Computed values

* SrB2C6 (space group P6/mmm, #191), temperature: 300, doping: 20: DFT (r2SCAN) conductivity effective mass at an electron concentration of 10²⁰ cm⁻³ and 300 K 0.17 m_0, Nv*K* for electrons (n = 10²⁰ cm⁻³, T = 300 K) 2.8, p-type conductivity mass at room temperature and a doping level of 10²⁰ cm⁻³ 0.18 m_0, complexity factor (p-type, 10²⁰ carriers/cm³, 300 K) 3.3, two-signed Seebeck coefficient at room temperature -1 uV/K
* ZnGaSbTe (space group P3m1, #156), temperature: 300, doping: 20: r²SCAN with spin-orbit coupling conductivity effective mass at an electron concentration of 10²⁰ cm⁻³ and 300 K 0.22 m_0, maximum n-type power factor at room temperature (τ = 10 fs) 2.6 μW/(cm K²), maximum n-type power factor along the best axis at room temperature (τ = 10 fs) 5.7 μW/(cm K²), p-type conductivity mass at room temperature and a doping level of 10²⁰ cm⁻³ 0.69 m_0, power factor S²σ at optimal hole doping at room temperature for a relaxation time of 10 fs 2.0 μW/(cm K²), doping-optimized p-type power factor along the most favorable axis at room temperature for a 10 fs scattering time 2.9 μW/(cm K²)